First-principles data

At the transition-state theory on RPBE//r2SCAN+rVV10 level, the reaction AsH2* → AsH* + H* (decomposition of an adsorbed fragment; the group's H moves to a surface Si atom that is two bonds from its site, and its As atom bonds to a surface Si atom that is two bonds from its site) at the two atoms of one dimer (Si-AsH2 and Si-H) on otherwise clean Si(001)-2×1 (2.36 nm² cell) (remark: r2SCAN+rVV10 missed its lab check on barriers; a bare dimer is flat rather than buckled in some state; a spin crossing wasn't calculated) shows a lg(k/s⁻¹) at 400 °C of 6.3, a lg(k/s⁻¹) at 600 °C of 7.8, a lg(k/s⁻¹) at 800 °C of 8.7 and a lg(k/s⁻¹) at 1000 °C of 9.4.